| Compound | Method | Work of separation [J/m²] | Shortest distance across [Å] | Contact potential [eV] |
|---|---|---|---|---|
| Im-3m Li(100) on P213 PdGa(100) | r2SCAN+rVV10 | 1.92 | 2.52 | -1.50 |